Simulation summary

Ce2BeSi3 [P-6m2] by PBE => average volume per atom 19.2 Å³/atom
intermetallic AuBe12 [I4/mmm] by PBE, from the Fermi surface => average unscreened plasma frequency 4.52 eV
ScCu2Si2 (scandium copper silicide) [I4/mmm] by r2SCAN => total magnetic moment per atom 0.00 μB per atom
Dy2AlSi2 (dysprosium aluminum silicide) [Immm] by r2SCAN (remark: 4f moments left out) => total magnetic moment per atom 0.00 μB per atom
intermetallic ScNi2Zn [Fm-3m] by r2SCAN => formation enthalpy -0.40 eV/atom
RaSn2P2 (radium tin phosphide) [I41/amd] by r2SCAN => crystallographic density Dx 5.59 g cm⁻³, ΔE vs. competing phases 71 meV per atom, cohesive energy Ec 3.44 eV/atom
LaCoN3 (lanthanum cobalt nitride) [C2/m] by r2SCAN => crystallographic density Dx 5.07 g cm⁻³, ΔE vs. competing phases 36 meV per atom, cohesive energy Ec 5.21 eV/atom
Zr2SnB2 (zirconium tin boride) [P-6m2] by r2SCAN => lowest Drude plasma frequency in any crystal direction 3.89 eV, highest Drude plasma frequency along any direction 5.17 eV, rms electron velocity at the Fermi level 8.07 10⁵ m/s, ρλ product 18.1 10⁻¹⁶ Ω m², ρλ figure of merit along the optimum axis 15.4 10⁻¹⁶ Ω m², ρ0λ along the worst transport axis 27.6 10⁻¹⁶ Ω m²
NaTlB2S6 [P1] by r2SCAN+rVV10, from the elastic constants => polycrystalline longitudinal sound velocity 3.63 km s⁻¹, polycrystalline shear wave velocity vs 1.93 km s⁻¹, Debye temperature (TD) derived from the elastic tensor 220 K
trinickel phosphide (Ni3P) [I-4] by r2SCAN => spin polarization of the current (negative for minority spin) 0.0 %, lowest Drude plasma frequency in any crystal direction 2.13 eV, highest Drude plasma frequency along any direction 3.52 eV, ρλ product 17.0 10⁻¹⁶ Ω m², ρλ figure of merit along the optimum axis 10.2 10⁻¹⁶ Ω m², ρ0λ along the worst transport axis 25.5 10⁻¹⁶ Ω m²
δ-Pd2Al3 by r2SCAN => average volume per atom 16.0 Å³/atom
NaInTe2 (sodium indium telluride) [I4/mcm] by r2SCAN => total magnetic moment per atom 0.00 μB per atom
intermetallic Zr3In [I4/mmm] by PBE => total magnetic moment per atom 0.00 μB per atom
intermetallic La2Ir3Al9 [Cmcm] by r2SCAN, at 300 K with vibrations => r2SCAN volume at room temperature including vibrational effects 17.62 Å³/atom
LaPt2Si [Cmcm] by r2SCAN => crystallographic density Dx 11.57 g cm⁻³, ΔE vs. competing phases -30 meV per atom, cohesive energy Ec 6.22 eV/atom, total DOS at the Fermi energy 0.57 per eV per atom
NaBeP (sodium beryllium phosphide) [P63/mmc] by r2SCAN+rVV10 => total magnetic moment per atom 0.00 μB per atom